1. isolated Cl atom on suspended monolayer h-BN with one B monovacancy: transition-state theory on RPBE-D3(0) on r²SCAN+rVV10 geometries (remark: not checked against measurements; rough, by a factor of ten or more; no tunnelling) log10 k (k in s⁻¹) for crossing the sheet's penetration barrier at 25 °C, starting from the landing site -23.7, log10 k (k in s⁻¹) for crossing the sheet's penetration barrier at 400 °C, starting from the landing site -3.7
2. H2O/h-BN (single molecule, free-standing monolayer, vacancy of one N and its three neighbours, 6 rim atoms replaced by O): transition-state theory on rev-vdW-DF2 on r²SCAN+rVV10 geometries (remark: not checked against measurements; rough, by a factor of ten or more; no tunnelling) log10 of the number of permeation-barrier crossings per pore per second from feed gas at 1 bar and 25 °C -6.0, log10 of the number of permeation-barrier crossings per pore per second from feed gas at 1 bar and 400 °C -0.1
3. one He atom on free-standing graphene with a six-atom hole (one ring): transition-state theory on rev-vdW-DF2 on r²SCAN+rVV10 geometries (remark: not checked against measurements; rough, by a factor of ten or more; no tunnelling) log10 of the number of permeation-barrier crossings per pore per second from feed gas at 1 bar and 25 °C 5.1, log10 of the number of permeation-barrier crossings per pore per second from feed gas at 1 bar and 400 °C 6.6
4. one Ne atom on free-standing monolayer h-BN with a divacancy: transition-state theory on rev-vdW-DF2 on r²SCAN+rVV10 geometries (remark: not checked against measurements; bonds of the sheet break open; rough, by a factor of ten or more; no tunnelling) log10 of the number of permeation-barrier crossings per pore per second from feed gas at 1 bar and 25 °C -49.3, log10 of the number of permeation-barrier crossings per pore per second from feed gas at 1 bar and 400 °C -18.3
5. single HCl molecule on suspended graphene with one H-terminated nanopore (one six-atom ring missing, one H on each of 6 rim atoms): transition-state theory on r²SCAN+rVV10 (remark: not checked against measurements; rough, by a factor of ten or more; no tunnelling) log10 of the number of permeation-barrier crossings per pore per second from feed gas at 1 bar and 25 °C -36.3, per-pore permeation prefactor as log₁₀(A/s⁻¹), from the free gas at 25 °C and 1 bar 3.7, log10 of the number of permeation-barrier crossings per pore per second from feed gas at 1 bar and 400 °C -13.5, per-pore permeation prefactor as log₁₀(A/s⁻¹), from the free gas at 400 °C and 1 bar 4.3
6. CH4 (one molecule) on hexagonal bilayer SiO2 (free-standing, no defects): transition-state theory on r²SCAN+rVV10 (remark: not checked against measurements; rough, by a factor of ten or more; no tunnelling) log10 of the number of permeation-barrier crossings per pore per second from feed gas at 1 bar and 25 °C -28.2, per-pore permeation prefactor as log₁₀(A/s⁻¹), from the free gas at 25 °C and 1 bar 2.7, log10 of the number of permeation-barrier crossings per pore per second from feed gas at 1 bar and 400 °C -9.6, per-pore permeation prefactor as log₁₀(A/s⁻¹), from the free gas at 400 °C and 1 bar 4.1
7. single Ar atom on a pristine freestanding h-BN monolayer: transition-state theory on HSE06-D3(BJ) on r²SCAN+rVV10 geometries (remark: not checked against measurements; bonds of the sheet break open; rough, by a factor of ten or more; no tunnelling) log10 of the number of permeation-barrier crossings per pore per second from feed gas at 1 bar and 25 °C -230.0, log10 of the number of permeation-barrier crossings per pore per second from feed gas at 1 bar and 400 °C -98.6
8. one Kr atom on freestanding N-doped porous graphene (one C₆ ring removed, N substituting for the 6 rim atoms): transition-state theory on rev-vdW-DF2 on r²SCAN+rVV10 geometries (remark: not checked against measurements; rough, by a factor of ten or more; no tunnelling) log10 of the number of permeation-barrier crossings per pore per second from feed gas at 1 bar and 25 °C -15.1, log10 of the number of permeation-barrier crossings per pore per second from feed gas at 1 bar and 400 °C -3.4